Computed values

formula, symmetry, system, functional, remark, result
clean silicon (111)-2×2 with adatoms, -, "band of the antisymmetric Si-H stretch of SiH2 bonded to two Si (one mode per cell) at the reacting site after the step Si2H6(g) → Si2H5* + H* (at an adatom and the nearest rest atom (bare Si and bare Si)), 1.5 nm² cell", rev-vdW-DF2, not checked against measurements; the product may have lower forms, IR band intensity per simulation cell (electric field along the surface normal) 0.7 km/mol
"amorphous mixed oxide of indium, gallium and zinc in the atomic proportions 2:3:1", -, "O atom (bonded to 1 In, 1 Ga and 1 Zn; 3.41 Å from the defect) at an O vacancy holding two H (charge +2; as one H on metal and a hydroxyl; the missing O was bonded to 1 In and 2 Ga; nearest metals Ga at 1.9 Å, In at 2.1 Å, Ga at 2.5 Å, In at 3.1 Å and Ga at 3.5 Å)", LAK on r2SCAN geometries, such values missed their lab check; a learned potential made the glass, ¹⁷O quadrupole coupling C_Q (eQV_zz/h) -5.18 MHz
single Ni adatom at an A step (with a square microfacet) of Au(111), -, -, r2SCAN+rVV10, this method missed its lab check on barriers, "upper-terrace diffusion barrier (hopping) 0.155 eV; barrier to adatom hopping along the ascending step edge, on the lower terrace side 0.619 eV; step-down diffusion barrier via the hopping mechanism, relative to the upper-edge site 0.397 eV; Ehrlich–Schwoebel barrier for hopping (step-descent saddle energy minus terrace saddle energy) 0.194 eV; energy barrier for an adatom at the upper step edge to descend by exchange with a step-edge atom 0.065 eV; Ehrlich–Schwoebel barrier for exchange (step-descent saddle energy minus terrace saddle energy) -0.138 eV"
"dangling bond on a silicon atom with two Si and one O nearest neighbors, in the vicinity of the HfO2/Si(001) interface", -, "0.6 Å into the Si from interface 2, the lower (001) face of Si against HfO2, total charge 0, reaction: Si• + H2O → Si-OH + H", r2SCAN meta-GGA, "one path at one site in one model; the released atom ends up bonded, not free; the start was held apart, and is no minimum; more than one step, with one saddle converged; the path dips below its start; not checked against measurements", energy barrier from the initial state to the transition state 0.72 eV
pristine β-Ga2O3(010), -, "surface O atom (bonded to 4 Ga; 1.6 Å below the adsorbate-free surface's top heavy atom) beside reacted H2 (split into H (on Ga) and H (on O)), coverage 0.73 per nm²", r2SCAN ΔSCF on r2SCAN+rVV10 geometries, "its lab check passed, but had no case like this; the surface is metastable, as it has a lower form; other products may be lower", "O 1s binding energy (referenced to the vacuum level of the adsorbate-free surface, calibrated to one measured line) 536.75 eV; XPS chemical shift of O 1s from the substrate component 0.41 eV; initial-state O 1s chemical shift referenced to the substrate signal 0.70 eV; final-state contribution to the O 1s core-level shift relative to the substrate peak -0.29 eV"
Ni in place of one Si atom 5.1 Å below the Si-terminated C49-TiSi2(021) surface, -, axes a < c < b, r2SCAN+rVV10 on rescaled rev-vdW-DF2 geometries, the same calculation in rev-vdW-DF2 missed its lab check on pure metals; the real surface would probably be partly covered by its own adatoms, substitutional formation energy referenced to ferromagnetic solid Ni and to solid Si 0.22 eV
amorphous Ga-Zn oxide (Ga:Zn = 2:1), -, "O atom (bonded to 2 Ga and 2 Zn; 3.98 Å from the defect) at an O vacancy (charge +2; the missing O was bonded to 2 Ga and 1 Zn; nearest metals Ga at 2.1 Å, Zn at 2.1 Å, Ga at 2.5 Å, Zn at 2.8 Å and Ga at 3.1 Å)", r2SCAN meta-GGA, "not checked against measurements; a learned potential made the glass; includes a lasting rearrangement of the glass; without the cell's charged background, about 0.2 eV higher per unit of positive charge; with the core hole its sign may differ", "initial-state O 1s binding energy relative to the average for oxygen in the defect-free film -0.40 eV; O 1s binding energy shift in the initial-state approximation, relative to the same atom without the defect -0.01 eV"
baddeleyite-type HfO2, -, "(Ti_Hf–V_O) defect complex, on the O site with 3 Hf neighbours at a mean 2.08 Å, net spin 1 μB at charge +1 and 2 μB at charge 0", DD-r2SCAN, such values missed their lab check, vertical emission energy for radiative capture of an electron by the defect in charge state +1 0.90 eV; optical ionization energy (vertical) for electron detrapping from charge 0 3.09 eV
Mo3Si, Pm-3n, interstitial Li, optB86b-vdW on r2SCAN geometries, not checked against measurements, solution energy of Li relative to bulk Li 5.02 eV
C adatom on Al/Sc-terminated Al3Sc(111) at an initial N coverage of 13.8 nm⁻², -, 1.16 nm² cell, rev-vdW-DF2, "this method missed its lab check on clean surfaces; the surface itself rearranges; the layer rearranges into a higher form than its reference, and a lower one may exist; an adsorbed atom has sunk below the surface; an adsorbed state may be short-lived; the layer has a lower arrangement that the search missed; the layer is metastable; the clean surface was searched harder than the layer", adsorption energy penalty vs. the clean surface (positive = weaker binding) 1.41 eV
diffusion of the interstitial O along the coincidence interface of C54 TiSi2(001) with two sheets of graphene, -, "matched at 1:4 surface cells, rotated by 0.1°, graphene strained by -2.8% and -3.4%, with a the shortest axis and c the longest", r2SCAN+rVV10, the same calculation in r2SCAN missed its lab check; an idealized interface, segregation energy referenced to the identical defect in bulk TiSi2 (negative values favor segregation) -2.79 eV
monoclinic ZrO2, No. 14, "point defect Au_Zr, charge -2, spin 1/2, about C1 symmetry, nucleus: O with 3 Zr at 2.15 to 2.22 Å and 1 Au at 2.22 Å, 2.22 Å from the atom with the most spin", r2SCAN on HSE06 geometries, in a test radical the isotropic part was over 25% off the all-electron value, isotropic hyperfine parameter a for ¹⁷O -75.5 MHz; ¹⁷O anisotropic hfi parameter (A∥ − a)/2 -20.8 MHz
reaction Ir(MeCp)(cod)* → Ir(cyclo[CCH2CH2CHCHCH2CH2CH])(MeCp)* + H* on Ir(111), -, "cod: 1,5-cyclooctadiene", harmonic transition-state theory on r2SCAN+rVV10//rev-vdW-DF2, "the same calculation in rev-vdW-DF2 missed its lab check on barriers; an adsorbate's ring lies on the surface, and has nearly left its metal; no saddle was found on the path", "common logarithm of the rate constant of the back reaction in s⁻¹ per site, at 300 °C and unit coverages -13.3"
"sphalerite-type GaN with Zn and Sn occupying 4.17% and 4.17% of the cation sublattice, respectively", -, "stress-free, one quasi-random Ga44Zn2Sn2N48 cell", r2SCAN+rVV10, not checked against measurements, cell length a 4.512 Å
amorphous indium-zinc oxide (1:5 In:Zn), -, "O atom (bonded to 4 Zn; 3.68 Å from the defect) at an O vacancy (charge +2; the missing O was bonded to 3 In and 1 Zn; nearest metals In at 2.3 Å, In at 2.4 Å, In at 2.7 Å, Zn at 2.8 Å and Zn at 3.2 Å)", r2SCAN meta-GGA, such values missed their lab check; a learned potential made the glass, ¹⁷O quadrupole coupling C_Q (eQV_zz/h) -1.99 MHz; electric-field-gradient (EFG) asymmetry η 0.34
the aqueous cleavage of the Si-Si bond of SiF3-SiH3 (a cluster model of silicon) by F⁻ with NH4⁺, -, "3 further explicit waters, etchant at 1 mol/L, its parts already together, associative path", ωB97M-V/SMD//B3LYP-D4, this method missed its lab check, largest free energy barrier at 25 °C measured from the reactants or any preceding minimum 81.6 kJ/mol; decadic logarithm of the Eyring–Polanyi rate per bond in s⁻¹ at 25 °C with the pre-formed etchant complex at 1 mol dm⁻³ -1.5
individual Bi atom on the (100) surface of W, -, -, transition-state theory on RPBE with r2SCAN+rVV10's prefactor, the same calculation in r2SCAN+rVV10 missed its lab check on barriers, site-to-site jump frequency per path along the easiest direction at 25 °C 0.16 s⁻¹; site-to-site jump frequency per path along the easiest direction at 100 °C 70 s⁻¹; site-to-site jump frequency per path along the easiest direction at 250 °C 75000 s⁻¹; site-to-site jump frequency per path along the easiest direction at 400 °C 3.6e+06 s⁻¹
amorphous In-Ga-Zn oxide (In:Ga:Zn = 3:1:1), -, "H atom (neighbours In at 1.83 Å (which has 5 O), In at 2.29 Å (5 O); nearest O at 2.57 and 2.58 Å) at interstitial H (charge -1; as H on metal; nearest metals In at 1.8 Å, In at 2.3 Å, In at 2.7 Å, In at 3.0 Å and Ga at 3.2 Å)", LAK on r2SCAN geometries, "such values missed their lab check, which had only other elements; a learned potential made the glass; usually not the lowest form at this charge", quadrupolar coupling C_Q(²H) 0.044 MHz; electric-field-gradient (EFG) asymmetry η 0.34
carbon vacancy close to the interface between a SiO2 overlayer and 4H-SiC(1-100), -, "3.8 Å into the 4H-SiC from interface 2, at a site bonded to 4 Si", r2SCAN meta-GGA, one site in one model; the same calculation in HSE06 missed its lab check, E(+2/+1) − E_V in terms of the 4H-SiC valence band edge 0.97 eV; E(+1/0) − E_V in terms of the 4H-SiC valence band edge 1.24 eV; E(0/-1) − E_V in terms of the 4H-SiC valence band edge 2.25 eV; E(-1/-2) − E_V in terms of the 4H-SiC valence band edge 2.31 eV
amorphous indium-gallium oxide (1:5 In:Ga), -, "O atom (of a hydroxyl; neighbours Ga at 1.90 Å (which has 4 O), Ga at 2.06 Å (5 O); H at 0.977 Å; 0.98 Å from the defect) at interstitial H (charge +1; as a hydroxyl; nearest metals Ga at 2.4 Å, Ga at 2.6 Å, Ga at 2.9 Å, Ga at 2.9 Å and In at 3.1 Å), 1 eV broadening, energy scale calibrated to ZnO's measured peak", LAK with a full core hole on r2SCAN geometries, not checked against measurements; a learned potential made the glass; includes a lasting rearrangement of the glass, σ_abs at the only O K-edge peak 1.52 Mb
Ni_6 on clean rutile TiO2(110), -, "lowest form found, unreacted with the surface", rev-vdW-DF2, the same calculation in r2SCAN+rVV10 missed its lab check; the program warned about an electronic state; depends on the slab's thickness, detachment energy of one atom to an isolated adatom 0.98 eV; binding energy per atom relative to free atoms (positive = bound) 3.46 eV
elementary step Co(CO)4* → Co(CO)3* + CO* on CoSi(100) (Co/Si termination) precovered with 12.8 H per nm², -, 1.17 nm² cell, RPBE//rev-vdW-DF2, further bonds break past the saddle, transition-state energy referenced to the vapor-phase reactant 0.54 eV
solid C15H30N3O6Sb (SMILES CCN(CC)C(=O)[O][Sb]([O]C(=O)N(CC)CC)[O]C(=O)N(CC)CC), -, "molecular crystal, space group R-3, 2 formula units per primitive cell", PBE0-D4//rev-vdW-DF2, the same calculation in rev-vdW-DF2 missed its lab check on differences between like compounds; melting and decomposition are ignored, log10 of the 25 °C saturation vapor pressure in Pa -5.1; log10 of the 150 °C saturation vapor pressure in Pa 2.9; log10 of the 200 °C saturation vapor pressure in Pa 4.9; log10 of the 250 °C saturation vapor pressure in Pa 6.5; T_subl at p_sat = 1 Torr 407 K
O vacancy in amorphous In2O3 (in cells of 150 atoms), -, mean over sites, HISS, "a learned potential made the glass; leaves out levels buried in the valence band, so may be too shallow; some of its traps are shallow in r2SCAN, and may ionise in a larger cell", "occupied defect-state KS energy minus CBM energy, charge 0 -1.06 eV"